r2SCAN predicts that Pd3CuSn2 (space group Immm) has a calculated band gap of 0.00 eV. PBE gives PbHgS2 (space group P3m1) a mean electron mass of 0.18 m_e.